DFT results

According to r2SCAN + Landauer transport, the Σ3 (110)/(114)[1-10] asymmetric tilt grain boundary in fcc Cu (remark: this method missed its lab check) has a specific resistance of 0.0971 fΩ m², a mean electron reflection probability (incident from the (110) grain) of 11.6 %, a mean electron reflection probability (incident from the (114) grain) of 8.50 % and a Landauer conductance per area of 1.037 ×10¹⁵ S/m². At the PBEsol + Landauer transport level, the Σ3 [1-10] (331)/(5 5 11) asymmetric tilt boundary in fcc aluminum (remark: the same calculation in r2SCAN missed its lab check) shows a specific resistance of 0.208 fΩ m², a mean electron reflection probability (incident from the (331) grain) of 22.3 %, a mean electron reflection probability (incident from the (5 5 11) grain) of 24.7 % and a Landauer conductance per area of 1.129 ×10¹⁵ S/m². According to r2SCAN + Landauer transport, the Σ39 (111) twist grain boundary in fcc Ir (remark: this method missed its lab check) has a specific resistance of 0.422 fΩ m², a mean electron reflection probability of 44.4 % and a Landauer conductance per area of 1.053 ×10¹⁵ S/m². At the LAK + Landauer transport level, the C49 ZrSi2(001)/F/C49 ZrSi2(001) junction with 7.3 F atoms/nm² (lower layer first, close-packed rows parallel) (remark: the same calculation in r2SCAN missed its lab check on sharp joins of pure metals; an idealized interface; may not be converged; a lower structure may exist) shows a specific resistance of 11.0 fΩ m², a mean electron reflection probability of 80.4 % and a Landauer conductance per area of 0.07301 ×10¹⁵ S/m².